DFT results

The band of the antisymmetric Hf-N stretch of NH2 bonded to Hf (mixed with the rock of NH2 bonded to Hf; one mode per cell) at the reacting site after the step N-Hf(NH2)(NEtMe)2* + NH3 → N-Hf(NH2)2(NEtMe)* + HNEtMe (earlier: Hf(NEtMe)4 binds at N-H and loses NEtMe as HNEtMe, then NH3 replaces the grafted group's NEtMe with NH2, releasing HNEtMe) on β-Si3N4(0001) with NH2 and NH coverages of 6.0 and 6.0 nm⁻² (slab model with a cell area of 1.5 nm²) was studied in rev-vdW-DF2 (remark: not checked against measurements; the product may have lower forms; less sure, as it couples to atoms that were held), where its infrared band strength per cell for out-of-plane polarisation equals 0.1 km/mol.